DFT results

- Si on Ti's site in a stack of amorphous HfO2 and amorphous SiO2 between TiN(001) electrodes with 1.7 more O per nm², in the electrode's outer plane at interface 1 (with the amorphous HfO2), at a site bonded to 5 N + 1 O, 8.6×10¹³ per cm²: DFT-r2SCAN (remark: one site in one model) length of the Si atom's shortest bond, to O 1.760 Å, Bader charge of the Si atom 3.11 e